DFT results

amorphous Ga-Zn-O with Ga:Zn = 2:1, O atom (bonded to 2 Ga and 1 Zn at 1.86 to 1.95 Å) (the lower in coupling of 2 such), defect-free, quenched sample 5; r²SCAN with semicore states (remark: such values missed their lab check; a learned potential made the glass); nuclear quadrupole coupling constant C_Q of ¹⁷O: 5.64 MHz
In-Ga-Zn oxide (amorphous, 2:1:2 metal atomic ratio), O atom (bonded to 1 Ga and 2 Zn; to 2 Ga and 2 Zn without the defect; 3.56 Å from the defect) at an O vacancy (charge +2; the missing O was bonded to 1 In, 1 Ga and 1 Zn; nearest metals Zn at 2.7 Å, Zn at 2.7 Å, Ga at 2.8 Å, In at 3.1 Å and Ga at 3.6 Å); HSE06 on r²SCAN geometries (remark: such values missed their lab check; a learned potential made the glass; includes a lasting rearrangement of the glass); nuclear quadrupole coupling constant C_Q of ¹⁷O: 4.25 MHz
In-Ga-Zn oxide (amorphous, 2:3:1 metal atomic ratio), O atom (bonded to 1 In, 2 Ga and 1 Zn at 1.88 to 2.29 Å), defect-free, quenched sample 5; r²SCAN with semicore states (remark: such values missed their lab check; a learned potential made the glass); nuclear quadrupole coupling constant C_Q of ¹⁷O: -3.23 MHz
amorphous Ga-Zn-O with Ga:Zn = 5:1, O atom (bonded to 4 Ga at 1.88 to 2.04 Å), defect-free, quenched sample 3; r²SCAN with semicore states (remark: such values missed their lab check; a learned potential made the glass; the sign means little, as η is near 1); nuclear quadrupole coupling constant C_Q of ¹⁷O: 2.70 MHz